When one Ar atom in a-HfAl<sub>2</sub>O<sub>5</sub> (at the minimum-energy site of one simulation cell, centre 0.64 Å from the closest atom of the guest-free glass, closest contact Ar···Al = 2.63 Å) is calculated with rev-vdW-DF2 on r2SCAN+rVV10 geometries (remark: not checked against measurements; a learned potential made the glass; bonds of the glass change), the solution energy E<sub>sol</sub> (gas-phase reference, negative = bound) is 1.39 eV.

We ran RPBE on rescaled r2SCAN geometries on Cl bound to the Si vacancy in pentatitanium trisilicide (Ti<sub>5</sub>Si<sub>3</sub>) (#193) (Cl coordination: 9 Ti + 2 Si, incl. E<sub>f</sub> of the Si vacancy, μ_Cl from Cl<sub>2</sub>(g), μ_Si from elemental Si) (remark: not checked against measurements) and found that its solution energy E<sub>sol</sub> excluding zero-point energy is 1.90 eV and its ZPE-corrected solution energy (ZPE from r2SCAN) is 1.92 eV.

We ran r²SCAN on an extra Ni atom in organosilicate low-k glass (SiCOH) with one methyl group bonded to each Si (charge state +2, E<sub>F</sub> at midgap, averaged over the lowest-energy site of each cell) (remark: not checked against measurements; the glass is a bond-switching model) and found that its solution energy relative to bulk Ni is 5.02 eV and its E<sub>sol</sub> (ref. free Ni atom) is 0.43 eV.

We ran r²SCAN on an extra Rh atom in amorphous SnO2 (charge +3, Fermi level at mid-gap, mean over cells' lowest sites) (remark: not checked against measurements; a learned potential made the glass; charge or spin leaves the guest in some cells) and found that its solution energy relative to bulk Rh is -1.74 eV and its E<sub>sol</sub> (ref. free Rh atom) is -7.14 eV.

When Ge on Pt's site in PtAl2 (Fm-3m) is calculated with optB86b-vdW on r2SCAN geometries (remark: not checked against measurements), the solution energy of Ge relative to bulk Ge and bulk Pt is 1.93 eV.

When In on Al's site in NbAl3 (I4/mmm) (the lowest of the inequivalent sites, rich limits set by the pure elements or spontaneous vacancies, ignoring other compounds) is calculated with PBEsol on r2SCAN geometries (remark: not checked against measurements), the defect formation energy of dissolved In, Nb-rich chemical potentials, bulk In reference is 0.29 eV and the defect formation energy of dissolved In, Al-rich chemical potentials, bulk In reference is 0.86 eV.

We ran rev-vdW-DF2 on r2SCAN+rVV10 geometries on one N2 molecule in amorphous SnO2 (at one cell's lowest site, centred 1.88 Å from the nearest atom of the undisturbed glass, closest contact N to O 2.39 Å) (remark: not checked against measurements; a learned potential made the glass; for the intact gas, which may also react with the glass) and found that its solution energy E<sub>sol</sub> (gas-phase reference, negative = bound) is 2.34 eV.

When vanadium replacing Ti in TiAlN<sub>2</sub> (#141) (chemically ordered alloy) is calculated with r²SCAN (remark: not checked against measurements), the solution energy of V relative to bulk V and bulk Ti is 0.94 eV.

When Pt<sub>B</sub> in hafnium diboride (HfB<sub>2</sub>) (#191) is calculated with PBEsol on r2SCAN geometries (remark: not checked against measurements; may not be converged with the cell's size), the solution energy of Pt relative to bulk Pt and bulk B is 4.12 eV.

When one N2 molecule in a-CaMgSi<sub>2</sub>O<sub>6</sub> (at the minimum-energy site of one simulation cell, centre 2.26 Å from the closest atom of the guest-free glass, closest contact N···O = 2.43 Å) is calculated with PBE0-D3(BJ) on r2SCAN+rVV10 geometries (remark: not checked against measurements; a learned potential made the glass), the solution energy E<sub>sol</sub> (gas-phase reference, negative = bound) is 0.60 eV.

We ran r²SCAN on Mg interstitial in a-Ta<sub>39</sub>Al<sub>14</sub>N<sub>47</sub> (seeded in the largest open-volume sites and relaxed, site-averaged) (remark: not checked against measurements; a learned potential made the glass) and found that its solution energy relative to bulk Mg is 0.76 eV.

We ran RPBE on r2SCAN geometries on B interstitial in a-TiN (seeded in the largest open-volume sites and relaxed, site-averaged) (remark: not checked against measurements; a learned potential made the glass; an estimate, as the glass settled further at some sites) and found that its solution energy relative to bulk B is 0.65 eV.